{"formula": "monoclinic Zr₂SnMoTe₈", "sg": "P2/m", "xc": "LDA", "remark": "not the ground state; doubtful: it includes the strain energy of another functional's geometry", "mixing energy relative to ZrMoTe₄ and ZrSnTe₄ in the P21/m structure [meV atom⁻¹]": 52.26}